DFT results

Formula, Space group, System, Functional, Remark, Result
Ba6Ca2Ru4O17Cl, C2/m, -, HSE06 hybrid DFT, -, electronic density of states near the Fermi level (within about 0.4 eV) 0.432 states/eV per atom
Ag2CdGeSeTe3 (010) surface, Cm, 8.8 Å thick film, PBEsol+D3, doubtful: it includes the strain energy of another functional's geometry, surface energy γ 0.56 J m⁻²
Cd3HgSe2S2, Amm2, -, DFT (PBEsol), -, E_form -0.48 eV/atom
MgIr2Sn2, -, "(10-10) surface slab, thickness ≈ 12 Å, indices referred to the ordered cell, Pt substituted for the outermost Ir", optB88-vdW, -, electronic density of states near the Fermi level (within about 0.2 eV) 0.410 states/eV per atom